[DFT-PBEsol] RbNa₂SbO₄ in #121: conduction-band effective mass = 0.44 m_e